Simulation summary

| Crystal | Space group | System | Functional | Remark | Result |
|---|---|---|---|---|---|
| amorphous Si3N4 with 4.3 NH2 and 4.3 NH per nm² | - | reaction N-H* + Hf(NMe2)4 → N-Hf(NMe2)3* + HNMe2 (Hf(NMe2)4 = tetrakis(dimethylamido)hafnium) at a full inhibitor layer of butyltrihydroxysilane (bound by Si(nBu)(OH)3 + NH2* → SiC4H11O3* + NH3; 3.4 per nm²), less one molecule per cell,, 1.16 nm² cell | HSE06-D3(BJ)//r²SCAN+rVV10 | not checked against measurements; its edge-sharing tetrahedra may be unusually reactive; one patch of a glass that a learned potential made; the reference layer relaxed to a lower form; the separated products may be too high; the slab has a lower form | reaction energy (from the separated reactants to the separated products) -0.25 eV |
| the reaction CH3NH2* → CH3NH* + H* on Si-terminated PtSi(011) (axes b < a < c) | - | - | harmonic transition-state theory on r²SCAN+rVV10//rev-vdW-DF2 | the same calculation in rev-vdW-DF2 missed its lab check on barriers | log10 of the forward rate constant in s⁻¹ (200 °C) 4.3; log10 of the forward rate constant in s⁻¹ (300 °C) 5.8; log10 of the forward rate constant in s⁻¹ (400 °C) 6.8; log10 of the backward rate constant in s⁻¹ (300 °C, per site at unit coverages) -1.5; log10 of the reaction probability per collision from the gas (300 °C) 0.0 |
| fluorinated β-Ga2O3 (010) surface with an F coverage of 11.6 nm⁻² | - | ligand transfer F* + CCl4 → Cl* + CFCl3, which hands Cl to a top Ga atom (originally bonded to 3 F and 2 O), 1.37 nm² surface cell | r²SCAN+rVV10 | the saddle may be that of another motion; the surface is metastable, as it has a lower form | zero-point correction to the activation barrier (from the adsorbed state) 0.00 eV; zero-point correction to the transition-state energy (relative to the separated reactants) 0.02 eV |
| scission of surface-bound Al(C2H5)3F into surface-bound Al(C2H5)2F and C2H5 on the Al/Ir termination of IrAl(110) | - | - | harmonic transition-state theory on optB88-vdW//rev-vdW-DF2 | the same calculation in rev-vdW-DF2 missed its lab check on barriers; a bond is so stretched that an adsorbate may be little more than its pieces | log10 of the forward rate constant in s⁻¹ (200 °C) 12.4; log10 of the forward rate constant in s⁻¹ (300 °C) 12.7; log10 of the forward rate constant in s⁻¹ (400 °C) 12.9 |
| 2×2-reconstructed InN(0001) surface with N adatoms and H coverage | - | reaction GaCl(g) → GaCl* (adsorption of a growth species), 1.30 nm² surface cell | rev-vdW-DF2//r²SCAN+rVV10 | not checked against measurements; a bond of the slab itself opens | adsorption energy (negative if bound) -1.41 eV |
| the gas-phase ion-pair formation e⁻ + W(CO)4(NH3) → W(CO)3(NH3)⁻ + CO⁺ + e⁻ | - | - | PBE0-D3(BJ)//ωB97X-D3(BJ) | not checked against measurements | thermochemical threshold energy at 0 K 14.89 eV |
| silicon carbide | P63mc, #186 | Sc_Si at a triple Shockley stacking fault (3SSF) of type (5,3) on (0001), 4H, Zhdanov sequence running toward the Si face, q = -1, with respect to the same defect at the bulk cubic site on the polar fault's low-energy side | PBEsol on rescaled r²SCAN geometries (VASP) | not checked against measurements; uncertain by about 0.01 eV from the potential step across the fault | site energy (0.9 Å from the fault's middle towards the anion face, in cubic stacking) 0.290 eV; site energy (1.6 Å from the fault's middle towards the cation face, in hexagonal stacking) 0.293 eV; site energy (4.1 Å from the fault's middle towards the cation face, in cubic stacking) 0.086 eV |
| interfacial C in the Rh(111)/SiO2(0001) coincidence interface (crystalline SiO2, α-quartz structure, O-terminated) | - | A = 0.81 nm² per solute, coincidence lattice of 13:4 surface meshes, azimuthal rotation 13.9°, SiO2 strained by -1.5% and -1.5% | r2SCAN meta-GGA | not checked against measurements; an idealized interface, with no sites tried inside the SiO2 | segregation energy from an interstitial site in bulk Rh (negative if bound) (most stable site) -0.79 eV |
| single gas-phase pair of neutral Mn and Os atoms | - | b = 0 trajectory on the lowest electronic state found, as a function of relative translational energy | scalar-relativistic Hartree-Fock | not checked against measurements; lacks spin-orbit coupling, which matters here | distance of closest approach (at 10 eV) 1.671 Å; distance of closest approach (at 30 eV) 1.336 Å; distance of closest approach (at 100 eV) 1.067 Å |
| (101) surface of α-cristobalite SiO2 with 4.9 NH2 groups per nm² | - | band of the C-C stretch of CH3 bonded to C (mixed with the N-C stretch of CH3 bonded to N; 2 modes per cell) at the reacting site after the step N-H* + Hf(NEtMe)4 → N-Hf(NEtMe)3* + HNEtMe, cell area 1.6 nm² | DFT (PBEsol) | such values missed their lab check in r2SCAN+rVV10; one of several forms of this termination; the product may have lower forms | harmonic wavenumber (intensity-weighted mean) 1005 cm-1 |
| NH2 adsorbed on Mo(321) | - | - | RPBE//rev-vdW-DF2 | the same calculation in rev-vdW-DF2 missed its lab check | formation energy (against NH3(g) and H2(g)) -1.31 eV |
| β-Ga2O3:Ta (C2/m, [Ta] = 9.5×10²⁰ cm⁻³, on 2.5% of Ga sites) | - | neutral dopant in a periodic supercell, site coordinated by 6 O, undoped r2SCAN lattice parameters, without SOC | LAK on r²SCAN geometries | not checked against measurements | Fermi level above the conduction band edge 1.062 eV |
| Rh(hfac)(CO) adsorbed on Rh(211) | - | hfac: hexafluoroacetylacetonate | RPBE//rev-vdW-DF2 | the same calculation in rev-vdW-DF2 missed its lab check | formation energy (against Rh(s), CH4(g), H2O(g), HF(g) and H2(g)) 12.59 eV |
| the gas-phase abstraction MoCl5 + SiCl3 → MoCl4 + SiCl4 | - | - | ωB97X-D3(BJ) | - | reaction entropy at 298 K and 1 bar -24.5 J/(mol K); zero-point contribution to the reaction enthalpy 1.2 kJ/mol |
| (2×2)-O/Ru(0001) (0.25 ML, hcp hollow) | - | surface O atom (bonded to 2 Ru, and to Hf of the adsorbate; 0.5 Å above the adsorbate-free surface's top heavy atom) beside intact adsorbed HfI4, adsorption density 0.99 nm⁻² | r²SCAN ΔSCF on r²SCAN+rVV10 geometries | its lab check passed, but had no case like this; partly dissociated, with a bond stretched by over 18%; a bond of the surface opens | core-level O 1s binding energy (from the Fermi level, calibrated to one measured line) 529.98 eV |
| amorphous In-Zn oxide (In:Zn = 1:1) | - | In atom (with a share of the trapped electrons; neighbours O at 2.11, 2.14, 2.26 and 2.46 Å; nearest metal In at 2.83 Å; 1.69 Å from the defect) at an O vacancy holding one H (charge -1; as H on metal; the missing O was bonded to 3 In and 1 Zn; nearest metals In at 1.7 Å, In at 2.3 Å, In at 2.5 Å, In at 2.5 Å and Zn at 3.5 Å) | HSE06 on r²SCAN geometries | such values missed their lab check, which had only other elements; a learned potential made the glass; it may ionize in a larger cell; metals trap two of the electrons, and in HSE06 such forms are almost never as stable as charge +1 | quadrupole coupling C_Q of ¹¹⁵In -172 MHz; field-gradient asymmetry η 0.67 |
| an adlayer of atomic H on Sc/Si-terminated ScSi(010) (axes c < a < b) | - | 1.16 nm² cell | RPBE//rev-vdW-DF2 | not checked against measurements; the surface itself rearranges; the program warned about an electronic state | mean formation energy per adsorbate (23.2 per nm², against H2(g)) 0.24 eV |
| amorphous Ga-Zn-O with Ga:Zn = 5:1 | - | metal with a share of the trapped electrons at an O vacancy holding one H (charge -1; with two electrons trapped on metals) | r²SCAN ΔSCF | not checked against measurements; a learned potential made the glass; most sites are probably less stable than at charge +1 | scatter (1σ) of the core-level Ga 2p binding-energy shift (over 12 sites where that is Ga) 0.17 eV |
| (0001) face of AlN with NH2 on three quarters of the surface aluminum atoms and NH3 on the remainder, after MoCl5 converts one N-H* site to N-MoCl4* with loss of HCl | - | H2 adsorbed, 1.00 nm² supercell | r²SCAN+rVV10 | the polar slab has an unscreened field; the precursor's own reaction is doubtful | change in the cell's dipole moment on adsorption (positive if its positive end points outward) -0.02 e Å; zero-point correction to the adsorption energy 0.04 eV; harmonic entropy of adsorption (250 °C, 1 bar) -59 J/(mol K) |
| antipolar orthorhombic (Pbca) HfO2 with Zr on 75% of the cation sites, with the dopants filling adjacent cation planes in turn, normal to the polar phase's c axis | - | σ = 0, Zr24Hf8O64 supercell | DFT (PBEsol) | - | calculated band gap (counting any defect levels) 3.85 eV |
| substitutional N at the O site in amorphous InGaZnO4 quenched at 270 K/ps | - | at an O position whose bonds measured 1.83 and 1.99 Å to Ga and 2.21 and 2.45 Å to In before the defect was created | HISS | a learned potential made the glass; not checked against measurements, and a related check on crystals missed; one site in one model; may include the glass's own relaxation | transition level below conduction band (+1/-1) 1.48 eV; transition level above valence band (+1/-1) 1.70 eV |
| reaction AlH2(acac)* → AlH(acac)* + H* on Al/Sc-terminated Al3Sc(111) | - | acac: acetylacetonate | optB88-vdW//rev-vdW-DF2 | the same calculation in rev-vdW-DF2 missed its lab check | activation barrier from the adsorbed reactant 0.30 eV; energy of the transition state relative to the gas-phase reactant -1.54 eV |
| near-interfacial (V_O + NH) defect in a-SiO2/a-InGaZnO4 heterostructure model 2 | - | at a depth of 0.5 Å in amorphous InGaZnO4 from interface 2 | HISS | one site in one model; shallow levels aren't counted; the passivant doesn't stay bonded at the defect | stable charge with the Fermi level at the VBM of amorphous InGaZnO4 2 e; stable charge with the Fermi level at the CBM of amorphous InGaZnO4 0.00 e |
| gaseous PdCp | - | name: (cyclopentadienyl)palladium | binary-encounter-Bethe (BEB) theory on Hartree-Fock orbitals with an ωB97M-V threshold | not checked against measurements; Hartree-Fock's electronic state may differ from DFT's; a structure keeps a stray imaginary mode | peak total electron-impact ionization cross section 17.1 Å²; electron energy at the peak of the ionization cross section 74 eV |
| Si(100)-(2×1), with one Cl on each dimer atom | - | etch step (*Si)2(*SiCl)Si• + NF3(g) → (*Si)2(*SiCl)SiF + NF2(g) (the dangling bond taking F from NF3), 1.18 nm² cell | transition-state theory on r²SCAN+rVV10 | this method missed its lab check on barriers; semilocal DFT tends to lower or remove radicals' barriers | log10 of the rate of crossing the barrier in s⁻¹ (from the gas at 1 Torr, per free site, 25 °C) 3.2; log10 of the rate of crossing the barrier in s⁻¹ (from the gas at 1 Torr, per free site, 250 °C) 3.0; log10 of the rate of crossing the barrier in s⁻¹ (from the gas at 1 Torr, per free site, 600 °C) 3.2; log10 of the rate constant of crossing the barrier in s⁻¹ (from the adsorbed state, 25 °C) 10.7; log10 of the rate constant of crossing the barrier in s⁻¹ (from the adsorbed state, 250 °C) 11.5 |
| TiN (100), bare | - | reaction Mo(PhEt)2 → Mo(PhEt)* + PhEt* (Mo(PhEt)2 = bis(ethylbenzene)molybdenum) at a full inhibitor layer of butylphosphonic acid (bound by BuPO3H2 → PC4H10O3* + ½ H2; 5.6 per nm²), less one molecule per cell,, 1.78 nm² supercell | r²SCAN+rVV10 | not checked against measurements; a structure isn't fully relaxed; a surface atom is drawn up, over an unknown barrier; its electronic state is in doubt; the top may be a constrained point on the way into the layer | transition-state energy (relative to the separated reactants) 7.76 eV; shift of the transition-state energy by the inhibitor (inhibited less uninhibited surface, each at its best site) 7.78 eV |
| Mo6/Pt(111) | - | most stable flat-lying geometry | r²SCAN+rVV10 | the program warned about an electronic state | shortest Mo-Mo distance within the cluster 2.21 Å; shortest distance to a surface Pt atom 2.53 Å; net Bader charge on the cluster 2.93 e; net Hirshfeld spin moment on the cluster 0.8 μB; adhesion energy against the free cluster frozen in this shape (positive if bound) 17.88 eV |
| gas-phase electron-impact dissociative ionization e + MoSCl4 → MoCl4⁺ + S + 2e | - | - | ωB97M-V//ωB97X-D3(BJ) | not checked against measurements | thermochemical threshold energy at 0 K 11.40 eV |
| amorphous hydrogenated silicon carbonitride (a-SiCN:H) containing 39 at.% hydrogen (Si36N22C28H54 model) | - | reaction Si-N + HBr → Si-Br + H-N of one molecule with one Si-N bond, averaged over 3 representative bonds | rev-vdW-DF2 on r²SCAN+rVV10 geometries | barely checked against measurements; the glass is a bond-switching model; probably about 0.2 eV too low, to judge by coupled cluster on molecules; many such bonds gave no path | transition-state energy (relative to the free gas and the empty glass) 0.44 eV |
| the gas-phase dissociative electron attachment e⁻ + AlH3(NEtMe2) → AlH3⁻ + NEtMe2 | - | - | B2GP-PLYP-D3(BJ)//ωB97X-D3(BJ) | not checked against measurements | thermochemical threshold energy at 0 K 1.08 eV |
| gaseous WH5 | - | name: tungsten pentahydride | ωB97X-D3(BJ) | - | shortest W-H distance (center to ligand) 1.671 Å; longest W-H distance (center to ligand) 1.726 Å; smallest H-W-H angle 61 degrees; largest H-W-H angle 122 degrees |
| amorphous oxide with a metal composition of In:Ga:Zn = 10:1:1 | - | O atom (bonded to 4 In; 2.60 Å from the defect) at interstitial H (charge -1; as H on metal; nearest metals In at 1.8 Å, In at 1.8 Å, In at 3.2 Å, In at 3.3 Å and In at 3.5 Å) | HSE06 on r²SCAN geometries | such values missed their lab check; a learned potential made the glass; usually not the lowest form at this charge; includes a lasting rearrangement of the glass | quadrupole coupling C_Q of ¹⁷O 2.67 MHz |